Calculated properties

[DFT-LDA] VTl2CS in P-6m2, antiferromagnetic order between adjacent (0001) planes: energy relative to the ferromagnetically initialized configuration = -1.43 meV per V atom
[DFT-LDA] Hf2VN3 in P21/m, no spin (remark: doubtful: it includes the strain energy of another functional's geometry): energy relative to the ferromagnetically initialized configuration = -48.77 meV per V atom
[r²SCAN] V2WHfO8 in Cmmm, spin-paired calculation (remark: doubtful: it includes the strain energy of another functional's geometry): energy relative to the ferromagnetically initialized configuration = 713.2 meV per V atom
[GGA-PBEsol] AlVO3 in R3c, spin-paired calculation (remark: doubtful: it includes the strain energy of another functional's geometry): energy relative to the ferromagnetically initialized configuration = 511.5 meV per V atom
[r²SCAN+rVV10] α-VSO5, antiferromagnetic order between adjacent (100) planes (remark: doubtful: it includes the strain energy of another functional's geometry): energy relative to the ferromagnetically initialized configuration = 3.10 meV per V atom
[GGA-PBE] VTaSe4 in P-6m2, spins alternating (10-10) planes (remark: doubtful: it includes the strain energy of another functional's geometry): energy relative to the ferromagnetically initialized configuration = 79.83 meV per V atom
[GGA-PBE] VPbO3 in P4mm, antiferromagnetic order between adjacent (100) planes (remark: doubtful: it includes the strain energy of another functional's geometry): energy relative to the ferromagnetically initialized configuration = -8.04 meV per V atom
[WC] V2ScYO6 in P-3m1, spin-paired calculation (remark: doubtful: it includes the strain energy of another functional's geometry): energy relative to the ferromagnetically initialized configuration = 244.8 meV per V atom
[DFT-LDA] VSSe in P-6m2, spin-paired calculation (remark: doubtful: it includes the strain energy of another functional's geometry): energy relative to the ferromagnetically initialized configuration = -11.68 meV per V atom
[GGA-PBE] NbTaV2O8 in Immm, spin-paired calculation: energy relative to the ferromagnetically initialized configuration = 407.4 meV per V atom
[GGA-PBE] VBaSe3 in P63/mmc, spin-paired calculation (remark: doubtful: it includes the strain energy of another functional's geometry): energy relative to the ferromagnetically initialized configuration = 135.8 meV per V atom
[WC] calcite-type vanadium borate, antiferromagnetic order between adjacent (0001) planes (remark: doubtful: it includes the strain energy of another functional's geometry): energy relative to the ferromagnetically initialized configuration = 127.1 meV per V atom
[GGA-PBE] VHfS4 in C2/m, spin-paired calculation (remark: doubtful: it includes the strain energy of another functional's geometry): energy relative to the ferromagnetically initialized configuration = 126.5 meV per V atom
[r²SCAN+rVV10] HfZrV2S8 in P2/m, spins alternating (001) planes (remark: doubtful: it includes the strain energy of another functional's geometry): energy relative to the ferromagnetically initialized configuration = 5.69 meV per V atom
[LDA (VWN)] VInTe4 in P21/m, spin-paired calculation (remark: doubtful: it includes the strain energy of another functional's geometry): energy relative to the ferromagnetically initialized configuration = 8.63 meV per V atom
[r²SCAN] VWO4 in Cmmm, antiferromagnetic order between adjacent (001) planes (remark: doubtful: it includes the strain energy of another functional's geometry): energy relative to the ferromagnetically initialized configuration = 37.47 meV per V atom
[DFT-LDA] VMg2O4 in Fd-3m, spin-paired calculation (remark: doubtful: it includes the strain energy of another functional's geometry): energy relative to the ferromagnetically initialized configuration = 215.9 meV per V atom
[r²SCAN] vanadium dioxide (VO2) in Imma, spin-paired calculation (remark: doubtful: it includes the strain energy of another functional's geometry): energy relative to the ferromagnetically initialized configuration = 326.6 meV per V atom
[GGA-PBE] V2CN in P-3m1, antiferromagnetic order between adjacent (10-10) planes (remark: doubtful: it includes the strain energy of another functional's geometry): energy relative to the ferromagnetically initialized configuration = 4.60 meV per V atom
[GGA-PBE] NbVO4 in I-4m2, spin-paired calculation (remark: doubtful: it includes the strain energy of another functional's geometry): energy relative to the ferromagnetically initialized configuration = 443.0 meV per V atom
[GGA-PBE] VHfN2 in P4/mmm, spin-paired calculation (remark: doubtful: it includes the strain energy of another functional's geometry): energy relative to the ferromagnetically initialized configuration = 43.70 meV per V atom
[r²SCAN] NbVSe4 in P21/c, spin-paired calculation (remark: doubtful: it includes the strain energy of another functional's geometry): energy relative to the ferromagnetically initialized configuration = 464.9 meV per V atom
[DFT-LDA] VSi5C6 in P3m1, no spin (remark: doubtful: it includes the strain energy of another functional's geometry): energy relative to the ferromagnetically initialized configuration = -2.06 meV per V atom
[rSCAN] NbWV2S8 in P-6m2, spins alternating (0001) planes (remark: doubtful: it includes the strain energy of another functional's geometry): energy relative to the ferromagnetically initialized configuration = -0.15 meV per V atom